Calculated properties

Crystal; Symmetry; System; Theory; Remark; Result
bare Mo(110); -; ordered monolayer of the carboxylic acid C13H23F3O2 (R-COOH → RCOO* + ½ H2, R = 12,12,12-trifluorododecyl), 4.77 molecules per nm², 1 per cell; r2SCAN+rVV10 on rev-vdW-DF2 geometries; "this kind of calculation missed its lab check; such changes were mostly too negative; a carboxylate has bent over, and binds through its carbon too"; Φ_coated − Φ_uncoated 0.51 eV
amorphous multicomponent oxide with In, Ga and Zn cations in a mole ratio of 1:3:6; -; "Ga atom (bonded to 4 O; 2.34 Å from the defect) at interstitial H (charge -1; as H on metal; nearest metals Zn at 1.6 Å, Zn at 1.7 Å, Ga at 2.3 Å, Zn at 2.8 Å and In at 3.1 Å)"; r2SCAN; "such values missed their lab check; a learned potential made the glass; usually not the lowest form at this charge"; "⁷¹Ga C_Q -14.0 MHz; EFG tensor asymmetry 0.77"
β-Si3N4(0001) with 6.0 NH2 and 6.0 NH per nm²; -; "etch step (*N)2SiF2 + HF(g) + MeOH(g) → (*N)SiF3 + *NH + CH3OH(g) (HF breaking the Si-N back bond, with MeOH as the proton's relay; once the site has reacted with 1 HF; the site also has a dative bond to *NH2), 1.50 nm² cell"; r2SCAN+rVV10; -; "E_HOMO − E_vac of the slab before reaction -4.59 eV; energy of the lowest unoccupied state of the initial slab, referenced to vacuum -0.72 eV; vacuum-aligned highest occupied level of the product slab, free of gaseous products -4.53 eV; vacuum-aligned lowest unoccupied level of the product slab, free of gaseous products -0.58 eV"
pristine surface of amorphous InGaZnO4; -; "surface O atom (bonded to 2 Ga, and to Zn of the adsorbate; 0.3 Å below the adsorbate-free surface's top heavy atom) beside intact adsorbed ZnMe2, adsorbate coverage of 0.86 per nm²"; PBEsol ΔSCF on r2SCAN+rVV10 geometries; "its lab check passed, but had no case like this; one small patch, and a learned potential made the glass; at best metastable, as a reacted form is lower"; "O 1s BE (vs. E_vac of the adsorbate-free surface, one-point calibration to experiment) 536.60 eV; O 1s relative binding energy (substrate line set to zero) 0.51 eV"
F-containing a-HfO2 with 6.7 HF/nm² adsorbed (rearranged structure); -; cell area 1.20 nm²; r2SCAN+rVV10; "a rebuilt layer, which a real surface needn't reach; from a provisional projection; one patch of a glass that a learned potential made"; "mean ICOHP per F–Hf bond for added F coordinated to 2 Hf and lying more than 0.6 Å below at least one of them -3.90 eV; mean ICOBI bond order of F–Hf bonds for an added F atom bound to 2 Hf with at least one of them over 0.6 Å higher than itself 0.40"
an O vacancy in a stack of amorphous HfO2 between TiN(001) electrodes; -; 4.3 Å from the electrode's outer plane at interface 1, in the amorphous HfO2, at a site bonded to 2 Hf, 8.6×10¹³ per cm²; HSE06; "one site in one model; only metastable here"; "Bader electron transfer from the defect to the electrode 0.46; shortest distance across the vacancy, Hf-Hf 3.78 Å"
diamond-structure Ge (Fd-3m) in which B replaces 1.56% of the atoms (N_B = 6.8×10²⁰ cm⁻³); -; periodically doped with neutral impurities, r2SCAN cell parameters from before doping, excluding SOC, CB edge read at the L point; r2SCAN; not checked against measurements; "Γ-valley energy relative to the conduction band minimum in the undoped host -0.062 eV; Gamma-valley energy shift with respect to the CB edge due to doping -0.004 eV; Ec(0.81 ΓX) − E_CBM in the undoped host 0.346 eV; doping-induced shift of the conduction band valley at 0.81 of the way from Γ to X relative to the band edge 0.012 eV"
PdMgLiSb; F-43m; after r2SCAN structural relaxation; LAK; the lattice has imaginary phonons at 295 K in one or more functionals; "Sharvin conductance per unit area through the (001) plane 0.131 ×10¹⁵ S/m²; Sharvin conductance per unit area through the (110) plane 0.131 ×10¹⁵ S/m²; Sharvin conductance per unit area through the (111) plane 0.131 ×10¹⁵ S/m²"
gas-phase dissociation AlMe2(GeH3)⁻ → AlMe2 + GeH3⁻; -; -; ωB97M-V//ωB97X-D3(BJ); not checked against measurements; ΔE of dissociation at 0 K 1.80 eV
amorphous SiO2 with one OH group to six Si (modelled as Si36O75H6); -; reaction Si-O + H2O → Si-OH + H-O of one molecule with one Si-O bond, at one 1.61 Å bond picked as typical, with the attacked Si bonded to 4 O, and the leaving O to 2 Si at an angle of 171° to the bond; rev-vdW-DF2 on r2SCAN+rVV10 geometries; "barely checked against measurements; the glass is a bond-switching model; probably about 0.2 eV too low, to judge by coupled cluster on molecules"; "saddle-point energy (isolated molecule + pristine glass taken as zero) 1.10 eV; activation energy relative to the molecule's lowest-energy state next to the bond 1.44 eV"
pristine W(110); -; "surface W atom (bonded to H and 10 W, and to Si of the adsorbate; 0.1 Å above the adsorbate-free surface's top heavy atom; one of 2 alike) beside the adsorbed product of the step SiH2Cl2 → SiH2Cl* + Cl*, adsorbate coverage of 0.88 per nm²"; r2SCAN ΔSCF on r2SCAN+rVV10 geometries; "its lab check passed, but had no case like this; the product may have lower forms"; "binding energy of the W 4f7/2 photoemission line (zero at the Fermi level, calibrated using one measured line) 31.13 eV; W 4f7/2 relative binding energy (substrate line set to zero) -0.26 eV; initial-state W 4f7/2 chemical shift referenced to the substrate signal -0.22 eV; screening component of the substrate-referenced tungsten 4f7/2 binding-energy shift -0.04 eV"
the gas-phase reaction HN(CH3)2 + Si(OCH3)(OSiH3)3 → CH3OH + Si(OSiH3)3(N(CH3)2); -; "second reactant: a molecular model of a methoxy group; surface modeled: silica"; r2SCAN-D4//ωB97X-D3(BJ); not checked against measurements; ΔHr(T = 298 K) 46.9 kJ mol⁻¹